Computed values

At the r2SCAN+U level, Mn3VO6 (P-3m1) shows a density of 4.59 g/cm³ and a states at Fermi level of 0.20 per eV per atom.